DFT results

Within r2SCAN+rVV10, C3H5ClCu2N4S in C2/c, #15 is found to have an elastic constant C46 of -0.2 GPa.
Within r²SCAN, La2Pd4SnSi3 in P-4m2 is found to have an elastic constant C11 of 180 GPa, an elastic constant C12 of 69.7 GPa, an elastic constant C13 of 107 GPa, an elastic constant C33 of 161 GPa, an elastic constant C44 of 56.5 GPa and an elastic constant C66 of 35.4 GPa.
Ti2TeS6 in C2/m, #12 was studied in r2SCAN+rVV10, where its elastic constant C44 equals 32.2 GPa, its elastic constant C55 equals 39.2 GPa, its elastic constant C66 equals 28.6 GPa, its elastic constant C15 equals 22.4 GPa, its elastic constant C25 equals 9.5 GPa and its elastic constant C35 equals 32.8 GPa.
Within r2SCAN+U+rVV10, Ni(UO2)2(PO4)2·12H2O in P-1, #2 is found to have an elastic constant C24 of -3.2 GPa, an elastic constant C25 of -4.1 GPa, an elastic constant C26 of 8.3 GPa, an elastic constant C34 of -4.8 GPa, an elastic constant C35 of 1.2 GPa and an elastic constant C36 of -0.7 GPa.
MgCuAgIn in F-43m, #216 was studied in r²SCAN, where its elastic constant C11 equals 102 GPa, its elastic constant C12 equals 78.8 GPa and its elastic constant C44 equals 60.6 GPa.
Within r²SCAN, Li3Ga2 in R-3m, #166 is found to have an elastic constant C11 of 118 GPa, an elastic constant C12 of 14.3 GPa, an elastic constant C13 of 6.2 GPa, an elastic constant C33 of 93.9 GPa, an elastic constant C44 of 33.0 GPa and an elastic constant C14 of -20.8 GPa.
Within r2SCAN+U, Nb3V(PO4)6 in P1 is found to have an elastic constant C11 of 161 GPa, an elastic constant C12 of 46.0 GPa, an elastic constant C13 of 56.6 GPa, an elastic constant C22 of 156 GPa, an elastic constant C23 of 55.7 GPa and an elastic constant C33 of 69.7 GPa.
Mg6IrPt5 in P2/m, #10 was studied in r²SCAN, where its elastic constant C46 equals 6.6 GPa.